Computed values

Compound  Space group  Theory  Result
BaBi(SeO3)2Cl  Cmc21  r²SCAN shifted to the HSE06 gap  index of refraction along a at a wavelength of 589 nm 2.09; refractive index for 589 nm light polarised parallel to the b-axis 2.03; refractive index for 589 nm light polarised parallel to the c-axis 2.02
Au₄Pd₅Fe  P4/mmm  r²SCAN+SOC  magnetocrystalline anisotropy K -0.82 MJ/m³; magnetocrystalline anisotropy energy -0.80 meV per magnetic atom